Crystal  System  Functional  Average Si–N bond length over 4 bonds to the defect Si [Å]
w-AlN  Si incorporated on the Al sublattice paired with Y incorporated on the Al sublattice, q = +1, point group C1  PBEsol at r2SCAN's lattice  1.769